α-LiFeO2-type LiInO<sub>2</sub> by r2SCAN+rVV10 -> shear modulus G 66 GPa, modulus of elasticity 165 GPa
LaNiSn [Pnma, orthorhombic] by r2SCAN+rVV10 -> shear modulus G 35 GPa, modulus of elasticity 90 GPa
Mg<sub>3</sub>In<sub>2</sub>Se<sub>6</sub> [R-3m, rhombohedral] by r2SCAN+rVV10 -> shear modulus G 20 GPa, modulus of elasticity 52 GPa
CdZn<sub>4</sub>Se<sub>5</sub> [I-4m2, tetragonal] by DFT-r2SCAN -> shear modulus G 26 GPa, modulus of elasticity 68 GPa
Ta<sub>4</sub>Co<sub>4</sub>Si<sub>7</sub> [I4/mmm, tetragonal] by DFT-r2SCAN -> shear modulus G 142 GPa, modulus of elasticity 354 GPa
Zr<sub>2</sub>InC MAX phase [P6<sub>3</sub>/mmc, hexagonal] by r2SCAN+rVV10 -> shear modulus G 91 GPa, modulus of elasticity 222 GPa
Ca<sub>2</sub>CdN<sub>2</sub> [I4/mmm, tetragonal] by DFT-r2SCAN -> shear modulus G 47 GPa, modulus of elasticity 119 GPa
Zr<sub>4</sub>NbC<sub>5</sub> [C2/m, monoclinic] by DFT-r2SCAN -> shear modulus G 187 GPa, modulus of elasticity 448 GPa